Task: estimate the DFT-PBE result for neutral interstitial Tl (Tl_i) in Tl3ClBr2 (No. 187) (under -2.4% of biaxial strain in the (0001) plane (on the ordered crystal's own axes), 24-atom cell) (remark: doubtful).
Answer: total spin moment per cell 0.333 μB and largest single-site spin moment (m_max) 0.027 μB

Q: What does HSE06@PBE give for an isolated sheet of Ge2PBr?
A: The computed width of the largest electronic gap close to E_F is 1.624 eV and the computed gap between the highest occupied and lowest unoccupied levels is 1.624 eV.

Task: estimate the DFT-r2SCAN result for a NiAsSe(001) slab (No. 198) (11.8 Å film) (remark: doubtful: it includes the strain energy of another functional's geometry).
Answer: surface energy 0.55 J/m^2

Task: estimate the PBE+D3(BJ) result for a neutral Ga vacancy (VGa) (next to 1 Ga and 3 Se) in ordered GaTe0.5Se0.5 (No. 187) (32-atom cell).
Answer: average outward displacement of the defect's nearest neighbors -0.527 Å and largest atomic shift in the host crystal 1.195 Å

Q: What does DFT-PBE give for Al replacing Ni (AlNi) in HfNiSi2 (No. 31) (12.5% Al)?
A: The DOS within ~0.4 eV of E_F is 0.366 states/eV per atom.

Q: What does DFT-PBEsol give for the (11-20) surface of RuRh (R-3m) (5.3 Å film)?
A: The surface energy is 3.13 J/m^2.

Task: estimate the WC result for F replacing O (FO) in cupric oxide (CuO) (No. 131) (1 in 16) (remark: doubtful: it includes the strain energy of another functional's geometry).
Answer: energy of substitution -0.45 eV

Q: What does DFT-PBEsol give for a (100)-oriented surface of silver copper sulfide (AgCuS) (No. 63) (5.8 Å film)?
A: The electron affinity (EA) is 3.83 eV.